Calculated properties

[r2SCAN+rVV10] C10H24N2NiO6 [C2], external pressure of 2 GPa: maximum distance from Ni to its first-shell neighbors = 2.070 Å
[SOGGA] Re4SiV3 [Pmmm], in the V3Mn4Si lattice: theoretical E_gap = 0.00 eV
[PBEsol] Se2SrTe [P4mm]: elastic tensor component C44 = 5.32 GPa, νH = 0.320
[HISS] PtSnU [P-62m], +1% uniaxial deformation along [1-100]: theoretical E_gap = 0.00 eV
[PBEsol+D3] IMgS2Sb [C2/m]: hole effective mass (harmonic mean over directions) = 0.660 m_0
[BEEF-vdW] ReS8TiV2 [Pm]: density of states within about 0.4 eV of the Fermi energy = 0.516 states/eV per atom
[GFN1-xTB (tight binding)] Pt8Cu [I4/mmm]: lowest q = 0 optical phonon frequency ν_opt (minus sign if imaginary) = 68.24 cm-1
[vdW-DF-cx] PdPt3Se8 [R-3m], +1.8% [11-20]/[0001] shear strain: density of states within about 0.4 eV of the Fermi energy = 0.168 states/eV per atom
[optB88-vdW] BrI3Pb2 [P-3m1]: theoretical min. direct gap = 1.648 eV
[HSE06] Cu8Pd [I4/mmm] (remark: doubtful: the k-mesh, or the interpolation on it, may be too coarse): density of states within about 0.2 eV of the Fermi energy = 0.209 states/eV per atom
[LDA] BiPPt16 [C2/m] (remark: doubtful: it includes the strain energy of another functional's geometry): heat of formation = 0.03 eV/atom
[PBEsol] LaNd2OSn [P4/mmm], -2% (001) biaxial strain (remark: doubtful: the cells may be in different spin or electronic states, so their differences needn't come from the stated change): density of states within about 0.2 eV of the Fermi energy = 2.545 states/eV per atom, spin polarization ratio near the Fermi energy = 83.36 %, largest local magnetic moment (spin contribution) = 3.257 Bohr magnetons, elastic strain energy = -6.056 meV per atom
[r²SCAN] Sc6IrCo5 [Cmmm] (remark: doubtful): B0 = 111 GPa
[r²SCAN] Ag2CuIn2Ni [P3m1], -4.5% (0001) biaxial strain: density of states within about 0.2 eV of the Fermi energy = 0.296 states/eV per atom, elastic strain energy = 45.62 meV per atom, average of the two in-plane principal stresses (tension taken as positive) = -9.097 GPa
[r2SCAN-L] HfO8SiSn2 [Pmm2]: me* = 0.33 m_0
[r2SCAN+D3(BJ)-ATM] C3Ge2InNSi [Pm]: lowest q = 0 optical phonon frequency ν_opt (minus sign if imaginary) = 125.6 cm-1, average high-frequency dielectric constant = 7.152, n∞ (orientational average) = 2.674
[r²SCAN] Cd2CsNaP2 [P4mm]: hole effective mass (harmonic mean over directions) = 0.518 m_0
[r²SCAN] AgPt5 [P-62m]: heat of formation = 0.08 eV/atom
[SCAN+rVV10] Al5NbNi2 [I4/mmm]: heat of formation = -0.61 eV/atom
[r2SCAN+SOC] BiPd2 [Cmc21]: density of states within about 0.4 eV of the Fermi energy = 0.354 states/eV per atom
[HSE06] Mg2CdZnS4 [Cm], at 1.5 GPa: theoretical E_gap = 3.33 eV
[PBEsol0] HgZnSeTe [P3m1]: cell volume per atom = 28.0 Å^3/atom
[PET-OMat-S (machine-learned potential)] Co3MoSi4 [R3]: Voigt–Reuss–Hill shear modulus = 87.17 GPa, modulus of elasticity (Hill average) = 225.9 GPa, elastic tensor component C11 = 297.9 GPa, elastic tensor component C12 = 113.7 GPa, elastic tensor component C13 = 136.2 GPa, elastic tensor component C33 = 293.1 GPa
[PET-OMat-S (machine-learned potential)] Al2Mg4Y3 [C2/m]: Voigt–Reuss–Hill shear modulus = 36.11 GPa, modulus of elasticity (Hill average) = 86.59 GPa, νH = 0.199, longitudinal sound velocity vl (polycrystalline) = 5.511 km s⁻¹, transverse wave speed cT in a polycrystalline solid = 3.378 km s⁻¹, Debye temperature (elastic) = 382.9 K
[PBEsol] Ca3Mo2O7 [I4/mmm]: B0 = 174 GPa
[PBEsol] Li2BaGeO4 [I-42m] (remark: without LO-TO splitting): highest-frequency Γ mode without LO–TO splitting = 692 cm-1
[HSE06+D3] CS2 [Cmce]: theoretical E_gap = 4.28 eV
[PBEsol] FeGaMnV [P42/mmc]: cell volume per atom = 11.5 Å^3/atom
[r²SCAN] V3Te2Se2 [C2/m], no spin: theoretical E_gap = 0.00 eV
[r²SCAN] Ga3MnY2Zn4 [P-4m2]: B0 = 86 GPa
[vdW-DF2] TaIr2 [Cmmm], -4.5% uniaxial strain along [100], other dimensions held: density of states within about 0.2 eV of the Fermi energy = 0.505 states/eV per atom
[PBEsol] GaN8ScY6 [P2/m], -1.5% (001) biaxial strain (remark: doubtful: the gap is so narrow that the bands may be inverted): hole effective mass (harmonic mean over directions) = 0.348 m_0